First-principles data

We ran hybrid DFT (HSE06) on scandium zirconium titanium antimonide (ScZrTi2Sb2) (I4mm) and found that its elastic stiffness c33 is 201.6 GPa, its elastic stiffness c44 is 65.37 GPa, its Poisson's ratio (Hill) is 0.273, its aggregate compressional wave velocity VP is 5.510 km s⁻¹, its transverse wave speed cT in a polycrystalline solid is 3.081 km s⁻¹ and its θD from the mean sound velocity is 373.2 K.
We ran SG4 on MgBeSe2 (I-42d) and found that its elastic stiffness c33 is 69.95 GPa, its elastic stiffness c44 is 37.89 GPa, its Poisson's ratio (Hill) is 0.316, its aggregate compressional wave velocity VP is 5.044 km s⁻¹, its transverse wave speed cT in a polycrystalline solid is 2.615 km s⁻¹ and its θD from the mean sound velocity is 316.3 K.
We ran DFT (PBEsol) on SrLaPd2 intermetallic (P4/mmm) and found that its elastic stiffness c33 is 95.05 GPa, its elastic stiffness c44 is 15.97 GPa, its polarization-averaged intraband plasma energy is 4.274 eV, its in-plane Drude plasma frequency is 4.351 eV, its c-axis Drude plasma frequency is 4.115 eV and its directionally averaged resistivity–mean free path product is 17.10 10⁻¹⁶ Ω m².
We ran DFT (PBEsol) on TaNbCN (P-3m1) and found that its elastic stiffness c33 is 697.7 GPa, its elastic stiffness c44 is 206.7 GPa, its Poisson's ratio (Hill) is 0.237, its aggregate compressional wave velocity VP is 7.219 km s⁻¹, its transverse wave speed cT in a polycrystalline solid is 4.237 km s⁻¹ and its θD from the mean sound velocity is 627.0 K.
When lanthanum yttrium scandium oxide (La2YScO6) (P-6m2) is calculated with DFT (PBEsol), the elastic stiffness c33 is 333.4 GPa, the elastic stiffness c44 is 25.98 GPa, the maximum phonon frequency at Γ (simulation cell) is 639.5 cm^-1, the mixing enthalpy with respect to P-6m2 LaYO3 and P-6m2 LaScO3 is 16.08 meV atom⁻¹, the Poisson's ratio (Hill) is 0.350 and the aggregate compressional wave velocity VP is 6.035 km s⁻¹.
When hafnium molybdenum indium nitride (HfMoInN) (P-3m1) is calculated with DFT (PBEsol), the elastic stiffness c33 is 268.9 GPa, the elastic stiffness c44 is 98.46 GPa, the Poisson's ratio (Hill) is 0.322, the aggregate compressional wave velocity VP is 4.864 km s⁻¹, the transverse wave speed cT in a polycrystalline solid is 2.492 km s⁻¹ and the θD from the mean sound velocity is 333.8 K.
We ran DFT (PBEsol) on Mg2Cd4Se5Te (P3m1) and found that its elastic stiffness c33 is 73.31 GPa, its elastic stiffness c44 is 12.15 GPa, its Poisson's ratio (Hill) is 0.364, its aggregate compressional wave velocity VP is 3.663 km s⁻¹, its transverse wave speed cT in a polycrystalline solid is 1.692 km s⁻¹ and its θD from the mean sound velocity is 185.8 K.
We ran DFT (PBEsol) on Hf2InN (P63/mmc) and found that its elastic stiffness c33 is 255.7 GPa, its elastic stiffness c44 is 103.0 GPa, its Poisson's ratio (Hill) is 0.245, its aggregate compressional wave velocity VP is 4.827 km s⁻¹, its transverse wave speed cT in a polycrystalline solid is 2.805 km s⁻¹ and its θD from the mean sound velocity is 364.7 K.
We ran DFT (PBEsol) on Ba2AgO2F (R-3m) and found that its elastic stiffness c33 is 54.68 GPa, its elastic stiffness c44 is 12.00 GPa, its Poisson's ratio (Hill) is 0.384, its aggregate compressional wave velocity VP is 3.525 km s⁻¹, its transverse wave speed cT in a polycrystalline solid is 1.532 km s⁻¹ and its θD from the mean sound velocity is 183.9 K.
We ran DFT (PBEsol) on Sr2IrGa intermetallic (R3m) and found that its elastic stiffness c33 is 26.07 GPa, its elastic stiffness c44 is 4.50 GPa, its polarization-averaged intraband plasma energy is 3.241 eV, its in-plane Drude plasma frequency is 3.345 eV, its c-axis Drude plasma frequency is 3.022 eV and its directionally averaged resistivity–mean free path product is 21.52 10⁻¹⁶ Ω m².
When Au2InAl3 intermetallic (P-4m2) is calculated with DFT (PBEsol), the elastic stiffness c33 is 132.2 GPa, the elastic stiffness c44 is 40.38 GPa, the polarization-averaged intraband plasma energy is 7.394 eV, the in-plane Drude plasma frequency is 7.492 eV, the c-axis Drude plasma frequency is 7.193 eV and the directionally averaged resistivity–mean free path product is 10.92 10⁻¹⁶ Ω m².
When Ti2CuPtGa2 (P-6m2) is calculated with DFT (PBEsol), the elastic stiffness c33 is 212.5 GPa, the elastic stiffness c44 is 53.45 GPa, the polarization-averaged intraband plasma energy is 4.523 eV, the in-plane Drude plasma frequency is 2.924 eV, the c-axis Drude plasma frequency is 6.654 eV and the directionally averaged resistivity–mean free path product is 9.322 10⁻¹⁶ Ω m².
When Rh2In2Sn intermetallic (P-3m1) is calculated with BLYP, the elastic stiffness c33 is 135.8 GPa, the elastic stiffness c44 is 33.48 GPa, the Poisson's ratio (Hill) is 0.337, the aggregate compressional wave velocity VP is 3.793 km s⁻¹, the transverse wave speed cT in a polycrystalline solid is 1.880 km s⁻¹ and the θD from the mean sound velocity is 226.2 K.
When barium magnesium thallium chloride (BaMgTl2Cl6) (R-3) is calculated with DFT (PBEsol), the elastic stiffness c33 is 22.75 GPa, the elastic stiffness c44 is 8.81 GPa, the Poisson's ratio (Hill) is 0.349, the aggregate compressional wave velocity VP is 2.716 km s⁻¹, the transverse wave speed cT in a polycrystalline solid is 1.308 km s⁻¹ and the θD from the mean sound velocity is 140.9 K.
When YHfGe (P4/nmm) is calculated with DFT (PBEsol), the elastic stiffness c33 is 184.2 GPa, the elastic stiffness c44 is 49.70 GPa, the polarization-averaged intraband plasma energy is 3.038 eV, the in-plane Drude plasma frequency is 3.498 eV, the c-axis Drude plasma frequency is 1.796 eV and the directionally averaged resistivity–mean free path product is 17.81 10⁻¹⁶ Ω m².
When Ta2W4Ti (R-3m) is calculated with hybrid DFT (HSE06), the elastic stiffness c33 is 415.5 GPa, the elastic stiffness c44 is 77.65 GPa, the Poisson's ratio (Hill) is 0.343, the aggregate compressional wave velocity VP is 4.751 km s⁻¹, the transverse wave speed cT in a polycrystalline solid is 2.322 km s⁻¹ and the θD from the mean sound velocity is 305.6 K.
We ran rVV10 on BiSbAs2 (R3m) and found that its elastic stiffness c33 is 34.15 GPa, its elastic stiffness c44 is 4.47 GPa and its Poisson's ratio (Hill) is 0.347.
When tungsten vanadium silicide (WVSi4) (P4/nmm) is calculated with DFT (PBEsol), the elastic stiffness c33 is 489.1 GPa, the elastic stiffness c44 is 214.2 GPa, the Poisson's ratio (Hill) is 0.176, the aggregate compressional wave velocity VP is 7.674 km s⁻¹, the transverse wave speed cT in a polycrystalline solid is 4.812 km s⁻¹ and the θD from the mean sound velocity is 671.7 K.
We ran rVV10 on Hf3SSe3Te2 (P3m1) and found that its elastic stiffness c33 is 41.25 GPa, its elastic stiffness c44 is 10.83 GPa and its Poisson's ratio (Hill) is 0.242.
We ran DFT (PBEsol) on palladium gallium oxide (PdGaO2) (R-3m) and found that its elastic stiffness c33 is 574.1 GPa, its elastic stiffness c44 is 43.46 GPa, its polarization-averaged intraband plasma energy is 3.844 eV, its in-plane Drude plasma frequency is 4.644 eV, its c-axis Drude plasma frequency is 1.092 eV and its directionally averaged resistivity–mean free path product is 24.22 10⁻¹⁶ Ω m².
We ran DFT (PBEsol) on SrInGaSnO6 (R3) and found that its elastic stiffness c33 is 210.8 GPa, its elastic stiffness c44 is 51.06 GPa, its Poisson's ratio (Hill) is 0.328, its aggregate compressional wave velocity VP is 5.842 km s⁻¹, its transverse wave speed cT in a polycrystalline solid is 2.954 km s⁻¹ and its θD from the mean sound velocity is 423.9 K.
We ran DFT (PBEsol) on lanthanum platinum indium boride (LaPt2In2B) (P4/mmm) and found that its elastic stiffness c33 is 182.8 GPa, its elastic stiffness c44 is 52.07 GPa, its Poisson's ratio (Hill) is 0.325, its aggregate compressional wave velocity VP is 4.181 km s⁻¹, its transverse wave speed cT in a polycrystalline solid is 2.127 km s⁻¹ and its θD from the mean sound velocity is 264.9 K.
We ran DFT (PBEsol) on NiLuZn intermetallic (P-62m) and found that its elastic stiffness c33 is 122.9 GPa, its elastic stiffness c44 is 54.99 GPa, its Poisson's ratio (Hill) is 0.392, its aggregate compressional wave velocity VP is 3.717 km s⁻¹, its transverse wave speed cT in a polycrystalline solid is 1.569 km s⁻¹ and its θD from the mean sound velocity is 208.2 K.
We ran DFT (PBEsol) on AuCd5 (P-62m) and found that its elastic stiffness c33 is 111.2 GPa, its elastic stiffness c44 is 41.19 GPa, its polarization-averaged intraband plasma energy is 7.121 eV, its in-plane Drude plasma frequency is 6.711 eV, its c-axis Drude plasma frequency is 7.878 eV and its directionally averaged resistivity–mean free path product is 13.58 10⁻¹⁶ Ω m².
When aluminum ruthenium arsenide (AlRuAs) (P4/nmm) is calculated with DFT (PBEsol), the elastic stiffness c33 is 311.0 GPa, the elastic stiffness c44 is 42.22 GPa, the polarization-averaged intraband plasma energy is 2.839 eV, the in-plane Drude plasma frequency is 2.361 eV, the c-axis Drude plasma frequency is 3.611 eV and the directionally averaged resistivity–mean free path product is 34.25 10⁻¹⁶ Ω m².
We ran hybrid DFT (HSE06) on scandium zirconium mercury nitride (ScZr2HgN) (P4/mmm) and found that its elastic stiffness c33 is 254.0 GPa, its elastic stiffness c44 is 95.68 GPa, its Poisson's ratio (Hill) is 0.242, its aggregate compressional wave velocity VP is 5.679 km s⁻¹, its transverse wave speed cT in a polycrystalline solid is 3.312 km s⁻¹ and its θD from the mean sound velocity is 420.2 K.
We ran DFT (PBEsol) on platinum palladium nickel silicide (PtPdNi2Si2) (P4mm) and found that its elastic stiffness c33 is 385.1 GPa, its elastic stiffness c44 is 76.11 GPa, its polarization-averaged intraband plasma energy is 3.584 eV, its in-plane Drude plasma frequency is 3.748 eV, its c-axis Drude plasma frequency is 3.232 eV and its directionally averaged resistivity–mean free path product is 27.15 10⁻¹⁶ Ω m².
We ran DFT (PBEsol) on Hg2Mg3S4Se (R3m) and found that its elastic stiffness c33 is 81.31 GPa, its elastic stiffness c44 is 14.55 GPa, its Poisson's ratio (Hill) is 0.370, its aggregate compressional wave velocity VP is 4.069 km s⁻¹, its transverse wave speed cT in a polycrystalline solid is 1.849 km s⁻¹ and its θD from the mean sound velocity is 214.2 K.
When Cd2SnS2Te (P3m1) is calculated with DFT (PBEsol), the elastic stiffness c33 is 90.87 GPa, the elastic stiffness c44 is 27.90 GPa, the Poisson's ratio (Hill) is 0.333, the aggregate compressional wave velocity VP is 3.911 km s⁻¹, the transverse wave speed cT in a polycrystalline solid is 1.956 km s⁻¹ and the θD from the mean sound velocity is 228.9 K.
We ran DFT (PBEsol) on Pt4Zn6LiAu (I4/mmm) and found that its elastic stiffness c33 is 175.7 GPa, its elastic stiffness c44 is 78.02 GPa, its Poisson's ratio (Hill) is 0.330, its aggregate compressional wave velocity VP is 4.129 km s⁻¹, its transverse wave speed cT in a polycrystalline solid is 2.081 km s⁻¹ and its θD from the mean sound velocity is 287.6 K.
When Mg3Y2Sc (P4/mmm) is calculated with DFT (r2SCAN), the elastic stiffness c33 is 62.97 GPa, the elastic stiffness c44 is 49.33 GPa and the Poisson's ratio (Hill) is 0.247.
We ran DFT (r2SCAN) on GdTeCl (P4/nmm) and found that its elastic stiffness c33 is 123.8 GPa, its elastic stiffness c44 is 30.21 GPa, its maximum spin magnetic moment on a single atom is 7.006 μB, its Poisson's ratio (Hill) is 0.285, its aggregate compressional wave velocity VP is 4.005 km s⁻¹ and its transverse wave speed cT in a polycrystalline solid is 2.198 km s⁻¹.